Calculations on Pr3WO6Cl3 (space group P6_3/m, No. 176) with r²SCAN yield an electron band mass of 4.70 m_e.